- β-silicon nitride in P63/m, H in an interstitial position adjacent to a N vacancy defect, N site type: 3 × Si at mean 1.74 Å, spin polarization 0 μB at q = 0 and 1 μB at q = -1, metastable minimum used for q = 0: HSE06 + one-dimensional multiphonon theory (remark: one charge is never the lowest (negative U); one vibration describes it poorly; from an extrapolated curve; depends on where the coupling is taken; such values missed their lab check badly, and real capture can be far faster) electron-capture cross section of the 0 charge state at 300 K, direct multiphonon process 1.4e-15 cm², electron-capture cross section of the 0 charge state at 150 K, direct multiphonon process 1.6e-15 cm², electron-capture cross section of the 0 charge state at 450 K, direct multiphonon process 1.3e-15 cm², electron capture coefficient Cn at 300 K by direct multiphonon capture, initial charge state 0 1.9e-08 cm³/s, Eσ for electron capture near 300 K, initial charge state q = 0 0.00 eV
- hydroxylated α-Al2O3(1-102), with 4.1 terminal OH and 4.1 bridging OH per nm², recoil ejection of Al(OH) from the surface, 1.22 nm² cell, 0 K, one simulation of a 20.88 eV kick along the outward normal to the whole Al(OH) unit, which is anchored by 5 Al-O bonds and whose Al sits 2.26 Å below the top atom: r2SCAN molecular dynamics increase in potential energy at t = 53.32 fs 12.96 eV, increase in potential energy at t = 65.32 fs 13.36 eV, increase in potential energy at t = 80.32 fs 14.05 eV, increase in potential energy at t = 95.32 fs 13.85 eV